We ran HSE06 hybrid DFT on Ca2HfO4 (Pbca) and found that its calculated VBM–CBM gap is 6.07 eV.
When SmOF (R-3m) (start: r²SCAN) is calculated with GW (G0W0 from r²SCAN) (remark: 4f levels left out), the calculated VBM–CBM gap is 7.20 eV.